{"formula": "(V_O + 2H) defect near the interface of amorphous SiO₂ with a MoS₂ monolayer", "case": "1.8 angstroms inside the SiO₂ (amorphous) from interface 1", "xc": "HISS", "remark": "one site in one model; includes a wider rearrangement of the stack; the passivant doesn't stay bonded at the defect; not checked against measurements", "binding energy of 2 H relative to free atoms (positive = bound), in charge state +2 before and after [eV]": 3.46}
{"formula": "N vacancy decorated with 2 H atoms in the interfacial region of Si₃N₄ on Si(001)", "case": "0.3 angstroms inside the Si₃N₄ (amorphous) from interface 1", "xc": "HISS", "remark": "one site in one model; a nearby site is lower; a lower state of another sort isn't counted; not checked against measurements", "binding energy of 2 H relative to free atoms (positive = bound), in charge state +1 before and after [eV]": 8.74, "binding energy relative to 2 free H atoms (positive if bound), Fermi level at the VBM of Si [eV]": 8.74}